GaSc₂AlO₆ in R3, no. 146 / DFT-PBE (remark: doubtful: it includes the strain energy of another functional's geometry) / mixing energy relative to GaAl₃O₆ and GaSc₃O₆ in the R3 structure: 20.56 meV per atom